Computed values

| compound | case | lab value | functional | calculated bandgap energy [eV] |
|---|---|---|---|---|
| Pt | +2.4% shear strain between [110] and [001] | unstrained Pt (Fm-3m): band gap 0 eV (a metal, no gap) | GGA-PBE | 0.00 |